Simulation summary

Q: What does PBEsol give for Cs2MgSnTe4 (cesium magnesium tin telluride) (I-42m, No. 121)?
A: The low-frequency dielectric constant is 10.

Q: What does PBEsol give for ordered BeZnTe1.5Se0.5 (C2, No. 5)?
A: The low-frequency dielectric constant is 10.

Task: estimate the r²SCAN result for thortveitite-type In2Si2O7 (-1.6% strain applied along the [010] axis).
Answer: low-frequency dielectric constant 9

Task: estimate the PBEsol result for AuSr2O2I (R-3m, No. 166).
Answer: low-frequency dielectric constant 9

Task: estimate the r²SCAN result for ordered LiTe0.5S1.5 (Cc, No. 9) (remark: doubtful: it relaxed to a cell whose proportions differ from the given one's by over 8%).
Answer: low-frequency dielectric constant 11

Task: estimate the SOGGA result for Na5PS (P4/mmm, No. 123) (remark: doubtful).
Answer: low-frequency dielectric constant 15

Task: estimate the r²SCAN+D3(BJ)-ATM result for Cu2Sc2Ba3O5S2 (I4/mmm, No. 139).
Answer: low-frequency dielectric constant 21

Task: estimate the PBEsol result for ordered YSc0.5In0.5N2 (Cmmm, No. 65) (under an applied pressure of 2 GPa) (remark: doubtful).
Answer: low-frequency dielectric constant 84

Q: What does r²SCAN+D3(BJ) give for CsHO (Cmc21) (-3% biaxial strain in the (001) plane)?
A: The low-frequency dielectric constant is 10.

Q: What does PBEsol give for LaC3O6H3 (R3m, No. 160) (same cell size and shape as LuC3O6H3)?
A: The low-frequency dielectric constant is 8.

Q: What does r²SCAN give for ordered CsSi0.5Ge0.5H3 (Pm, No. 6)?
A: The low-frequency dielectric constant is 6.

Task: estimate the PBEsol result for ZrHfMgCaN4 (P2/m, No. 10) (remark: doubtful).
Answer: low-frequency dielectric constant 68

Q: What does r²SCAN+D4 give for InCuSiS4 (I-4, No. 82) (under biaxial strain of -1% in the (001) plane)?
A: The low-frequency dielectric constant is 9.

Task: estimate the PBEsol result for PbCdLa2O4Br2 (Amm2, No. 38).
Answer: low-frequency dielectric constant 18

Q: What does PBEsol give for RbIF2 (C2/m, No. 12)?
A: The low-frequency dielectric constant is 6.

Q: What does r²SCAN give for LaGaIn2O6 (lanthanum gallium indium oxide) (R-3, No. 148)?
A: The low-frequency dielectric constant is 14.

Q: What does r²SCAN give for ordered AlP0.375As0.5Sb0.125 (Pm, No. 6) (remark: doubtful)?
A: The low-frequency dielectric constant is 10.

Q: What does PBEsol give for SrLu2O4 (strontium lutetium oxide) (Fd-3m, No. 227)?
A: The low-frequency dielectric constant is 15.

Task: estimate the r²SCAN+D3(BJ) result for 2H-AlAgO2 (under biaxial strain of +1.5% in the (11-20) plane).
Answer: low-frequency dielectric constant 10

Task: estimate the r²SCAN+D3(BJ) result for Mg2Zn2S3Te (Amm2).
Answer: low-frequency dielectric constant 8

Q: What does PBEsol give for RbPbIrH6 (rubidium lead iridium hydride) (P3m1, No. 156)?
A: The low-frequency dielectric constant is 20.

Task: estimate the r²SCAN+D3(BJ) result for Cd2Sc3InO8 (cadmium scandium indium oxide) (R-3m, No. 166) (under biaxial strain of -2.4% in the (0001) plane).
Answer: low-frequency dielectric constant 13

Task: estimate the r²SCAN result for ordered MgSe0.75Te0.25 (Cm, No. 8) (+1% strain applied along the [010] axis).
Answer: low-frequency dielectric constant 7